Relaxed structures from a DFT study of the gas-phase protolysis MoO2(CH3O)Cl + CH3OH → MoO2(CH3O)2 + HCl

They can include metastable forms and fragments. Learned potentials proposed many of the starting structures.

The reactants' complex (2 C, 1 Cl, 7 H, 1 Mo and 4 O atoms, singlet), relaxed in ωB97X-D3(BJ):
15
pbc="F F F"
Mo 0.242 0.247 -0.474
C 0.288 -1.788 -2.561
H 0.844 -2.013 -3.484
H 0.527 -2.543 -1.791
H -0.794 -1.814 -2.77
O 0.661 -0.496 -2.114
Cl -2.024 0.441 -1.042
O 1.335 1.505 -0.338
O 0.614 -0.984 0.602
C 0.015 1.282 2.573
H 0.999 1.717 2.355
H -0.508 1.9 3.317
H 0.142 0.251 2.936
O -0.714 1.295 1.334
H -1.626 1 1.458
